Calculated properties

r2SCAN+D3(BJ) run on Zr2S3Te [#156], using the Pt2S3Te cell parameters finished: lowest optical phonon frequency at Γ (imaginary shown as negative) = 69.59 cm-1
PBEsol run on Fr2RbH3 [#139] finished: lowest optical phonon frequency at Γ (imaginary shown as negative) = 24.60 cm-1, mean electronic dielectric constant ε_∞ = 3.558, n_avg (long-wavelength limit, mean over directions) = 1.886, optical anisotropy Δn (n_e − n_o) = -0.019
LDA run on TaNb3Ni2 [Fmm2] finished: N(E) within ~0.4 eV of E_F = 1.050 states/eV per atom
r²SCAN run on Sc2AsPO6 [R3m] finished: mean atomic volume = 14.4 Å³/atom
HSE06 run on ZrAgGa2 [#123], +3% (001) biaxial strain, out-of-plane dimension fixed finished: lowest optical phonon frequency at Γ (imaginary shown as negative) = 85.97 cm-1
HSE06 run on Ca2AgZn3 [#166] finished: N(E) within ~0.2 eV of E_F = 0.458 states/eV per atom
SCAN run on Pt6AuSb [#225] finished: N(E) within ~0.2 eV of E_F = 0.798 states/eV per atom
r²SCAN run on NbRuRhAl [I-4m2] finished: N(E) within ~0.2 eV of E_F = 0.360 states/eV per atom, mean Fermi velocity ⟨v_F⟩ = 5.335 10⁵ m/s
MACE-MPA-0 (machine-learned potential) run on IrIn2 [C2/m] finished: G_H = 28.91 GPa, Hill Young's modulus E_H = 78.40 GPa, Poisson's ratio ν_H in the Hill approximation = 0.356, longitudinal sound velocity v_l (polycrystalline) = 3.390 km/s, polycrystalline transverse sound velocity = 1.604 km/s, θ_D from the mean sound velocity = 195.4 K
r2SCAN+rVV10 run on Ni4TeS3 [#6], ε = +1.5% along [100], all other strain components zero finished: mean nearest-neighbor separation = 2.205 Å, min. Te–1NN distance = 2.449 Å, distance from tellurium to the furthest atom in its first coordination sphere = 2.584 Å
r²SCAN run on Ag2InSnSb2 [#160], -0.75% axial strain in the [0001] direction (remark: without LO-TO splitting) finished: top zone-centre optical mode = 136 cm-1
PBEsol run on LiRh2Mg [#225] finished: incompressibility = 116 GPa
HSE06 run on CaCu5-type SrPt5, biaxial ε_∥ = +2.4%, (10-10) plane finished: calculated E_gap = 0.00 eV
HSE06 run on HfMoNi2Ge4 [#99] (remark: doubtful: the cells may be in different spin or electronic states, so their differences needn't come from the stated change) finished: N(E) within ~0.2 eV of E_F = 0.277 states/eV per atom
HSE06 run on CdSbP [#5], +0.5% axial strain in the [100] direction finished: lowest optical phonon frequency at Γ (imaginary shown as negative) = 50.75 cm-1
PBEsol run on RbLiWO4 [#82] finished: lowest optical phonon frequency at Γ (imaginary shown as negative) = 65.34 cm-1, mean electronic dielectric constant ε_∞ = 2.563, n_avg (long-wavelength limit, mean over directions) = 1.601, optical anisotropy Δn (n_e − n_o) = 0.005
r2SCAN+D3(BJ) run on KLi2SbSe4 [I-42m] finished: mean atomic volume = 26.6 Å³/atom
OFR2 run on TiRuAuSn [I-4m2] finished: E_form = -0.26 eV per atom
PET-OMAD-S (machine-learned potential) run on BeMg3Te4 [#8] finished: θ_D from the mean sound velocity = 203.2 K
r²SCAN run on Hg4CdS5 [#119] finished: mean atomic volume = 26.0 Å³/atom
r²SCAN run on V6Mo3MnCr2 [#65], -1.2% axial strain in the [010] direction (remark: without LO-TO splitting) finished: top zone-centre optical mode = 338 cm-1
HSE06 run on GeSi5C2 [#25], ε = +3.6% along [100], all other strain components zero (remark: without LO-TO splitting) finished: top zone-centre optical mode = 667 cm-1
revPBE0+SOC run on Al4GaN5 [#71], -3.6% (001) biaxial strain, out-of-plane dimension fixed finished: calculated E_gap = 5.66 eV
MACE-MPA-0 (machine-learned potential) run on TiVC2 [#166] finished: lowest optical phonon frequency at Γ (imaginary shown as negative) = 201.0 cm-1